Calculated properties

| formula | system | method | remark | E_TS − E(gas-phase reactant) [eV] |
|---|---|---|---|---|
| the reaction CF2O* → CF2* + O* on Ir(100) | - | RPBE//rev-vdW-DF2 | - | 0.78 |
| *(CH3)3CNH2 → *CH3C(CH2)(CH3)NH2 + *H on CH3*-precovered Ru(0001), 5.9 CH3* nm⁻² | in-plane cell area 1.02 nm² | r²SCAN+rVV10//rev-vdW-DF2 | the same calculation in rev-vdW-DF2 missed its lab check on clean surfaces' barriers; any barrier to entering the layer is left out | -0.12 |
| the reaction Mo(CH2CHCH2)Cp(CO)2* → MoCp(CO)2* + CH2CHCH2* on Mo(321) precovered with 1.8 CH2CHCH2 per nm² | 1.67 nm² cell | RPBE//rev-vdW-DF2 | the barrier may be far too high, as the path may not begin at the reactant's lowest pose; the layer rearranges into a higher form than its reference, and a lower one may exist; the search may have missed a lower arrangement of the layer; the saddle is mainly another motion than the bond's breaking | -0.61 |
| HCOOH* → HCO* + OH* on PF3-precovered Rh(111) (3.0 PF3/nm²) | in-plane cell area 1.01 nm² | optB88-vdW//rev-vdW-DF2 | the same calculation in rev-vdW-DF2 missed its lab check on clean surfaces' barriers; the barrier may be too high, as the path starts above the reactants' lowest state; any barrier to entering the layer is left out | -0.30 |